Computed values

Within r2SCAN+rVV10, chalcopyrite silver gallium diselenide is found to have a density ρ of 5.69 g/cm³, an energy relative to competing phases of -28 meV per atom and an atomisation energy per atom of 3.42 eV per atom. In the lab, it shows a density of 5.84 g/cm³ (chalcopyrite, X-ray) and a cohesive energy of 3.651 eV per atom (mass spectrometry).